Computed values

pre-perovskite PbTiO3 (I4/m) by DD-r2SCANH with spin-orbit coupling -> calculated band gap E$_g$ 3.99 eV